Computed values

Crystal	Symmetry	Functional	Result
V12Ga3P	Pmmm, #47	r²SCAN	electrons per atom (filled shells, V 3d) 4.0; band centre from the Fermi level (filled shells, V 3d) -1.54 eV; electrons per atom (filled shells, Ga 4s) 1.2; band centre from the Fermi level (filled shells, Ga 4s) -7.35 eV; electrons per atom (filled shells, Ga 4p) 2.8; band centre from the Fermi level (filled shells, Ga 4p) -2.83 eV
Ba3YAl8	R3m, #160	r²SCAN	electrons per atom (filled shells, Ba 5p) 5.9; band centre from the Fermi level (filled shells, Ba 5p) -13.49 eV; electrons per atom (filled shells, Y 4d) 2.1; band centre from the Fermi level (filled shells, Y 4d) -1.80 eV; electrons per atom (filled shells, Al 3p) 2.4; band centre from the Fermi level (filled shells, Al 3p) -2.54 eV
In3HfF7	Cm, #8	r²SCAN	electrons per atom (filled shells, In 5s) 1.7; band centre from the valence band top (filled shells, In 5s) -1.71 eV; electrons per atom (filled shells, In 5p) 0.5; band centre from the valence band top (filled shells, In 5p) -3.45 eV; electrons per atom (filled shells, Hf 5d) 1.5; band centre from the valence band top (filled shells, Hf 5d) -5.88 eV
Cu3RuO6	R-3	r²SCAN+U	electrons per atom (filled shells, Cu 3d) 9.2; band centre from the Fermi level (filled shells, Cu 3d) -3.73 eV; electrons per atom (filled shells, Ru 4d) 5.5; band centre from the Fermi level (filled shells, Ru 4d) -4.75 eV; electrons per atom (filled shells, O 2p) 4.9; band centre from the Fermi level (filled shells, O 2p) -3.58 eV
NiSbAsO6	P-31c, #163	r²SCAN+U	electrons per atom (filled shells, Ni 3d) 8.2; band centre from the valence band top (filled shells, Ni 3d) -2.55 eV; electrons per atom (filled shells, Sb 5s) 0.7; band centre from the valence band top (filled shells, Sb 5s) -8.26 eV; electrons per atom (filled shells, Sb 5p) 1.1; band centre from the valence band top (filled shells, Sb 5p) -4.86 eV
Mn5NiRh4	P4/mmm, #123	r²SCAN	electrons per atom (filled shells, Mn 3d) 5.5; band centre from the Fermi level (filled shells, Mn 3d) -2.61 eV; electrons per atom (filled shells, Ni 3d) 8.8; band centre from the Fermi level (filled shells, Ni 3d) -2.53 eV; electrons per atom (filled shells, Rh 4d) 8.4; band centre from the Fermi level (filled shells, Rh 4d) -2.58 eV
HfNi2Sn2	P4/nmm	r²SCAN	electrons per atom (filled shells, Hf 5d) 3.0; band centre from the Fermi level (filled shells, Hf 5d) -2.34 eV; electrons per atom (filled shells, Ni 3d) 9.0; band centre from the Fermi level (filled shells, Ni 3d) -2.09 eV; electrons per atom (filled shells, Sn 5s) 1.3; band centre from the Fermi level (filled shells, Sn 5s) -8.37 eV
YAu2Ga2	I4/mmm, #139	r²SCAN	electrons per atom (filled shells, Ga 4p) 2.6; band centre from the Fermi level (filled shells, Ga 4p) -3.37 eV
ZrMn5P3	P2_1/m, #11	r²SCAN	electrons per atom (filled shells, Zr 4d) 3.2; band centre from the Fermi level (filled shells, Zr 4d) -3.07 eV; electrons per atom (filled shells, Mn 3d) 5.8; band centre from the Fermi level (filled shells, Mn 3d) -2.61 eV; electrons per atom (filled shells, P 3p) 3.9; band centre from the Fermi level (filled shells, P 3p) -5.16 eV
La5RhSi2	Pnma, #62	r²SCAN	electrons per atom (filled shells, La 5d) 2.1; band centre from the Fermi level (filled shells, La 5d) -1.74 eV; electrons per atom (filled shells, La 4f) 0.2; band centre from the Fermi level (filled shells, La 4f) -1.53 eV; electrons per atom (filled shells, Rh 4d) 8.2; band centre from the Fermi level (filled shells, Rh 4d) -2.88 eV
Ba4PtCu	P2/m	r²SCAN+rVV10	electrons per atom (filled shells, Ba 5p) 6.0; band centre from the Fermi level (filled shells, Ba 5p) -14.31 eV; electrons per atom (filled shells, Pt 5d) 9.5; band centre from the Fermi level (filled shells, Pt 5d) -3.11 eV; electrons per atom (filled shells, Cu 3d) 9.9; band centre from the Fermi level (filled shells, Cu 3d) -3.04 eV
Au5ZnBi	P4/mmm	r²SCAN	electrons per atom (filled shells, Au 5d) 9.7; band centre from the Fermi level (filled shells, Au 5d) -4.61 eV; electrons per atom (filled shells, Zn 3d) 10; band centre from the Fermi level (filled shells, Zn 3d) -7.84 eV; electrons per atom (filled shells, Bi 6s) 2.0; band centre from the Fermi level (filled shells, Bi 6s) -10.99 eV